CdZn4S2Te3 in No. 8, (010) surface, film thickness 8.3 Å by HSE06 => calculated direct band gap 2.789 eV
lead(II) selenide in No. 194 by HSE06 => calculated direct band gap 0.173 eV; vs measured: PbSe (rocksalt, Fm-3m): smallest direct gap 0.29 eV (300 K)
RbNbCl6 in R-3, (11-20) surface, 14.1 Å film by MS0 => calculated direct band gap 2.651 eV
Ba2SrAl2As4 in No. 12, (010) surface, film thickness 6.2 Å by HSE12s => calculated direct band gap 0.739 eV
FrCdI3 in No. 12, (001) surface, film thickness 18.2 Å by HSE03 => calculated direct band gap 3.806 eV
Rb2MgCl2I2 in I4/mmm, (100) surface, 12.7 Å film by r2SCAN => calculated direct band gap 3.893 eV
FrCdP in No. 129 by PBEsol => calculated direct band gap 0.305 eV
Pb2SnS3, (100) film, about 8 Å thick ({110} on the underlying cubic axes), with Cd for the outermost Pb by HSE06 => calculated direct band gap 1.544 eV